Hf2O8SiSn [P-1] by PBE0 (remark: doubtful: it includes the strain energy of another functional's geometry) -> E_mix (ref. Sn3SiO8 and Hf3SiO8, both R-3) -2.436 meV/atom